{"compound": "gaseous Ga(OEt)3", "system": "name: triethoxogallium", "method": "B2GP-PLYP-D3(BJ)//ωB97X-D3(BJ)", "remark": "not checked against measurements", "vertical IE [eV]": 10.08, "adiabatic IE [eV]": 9.23, "electron affinity (adiabatic) [eV]": 0.68, "E(neutral) − E(anion) at the anion's equilibrium geometry [eV]": 1.96}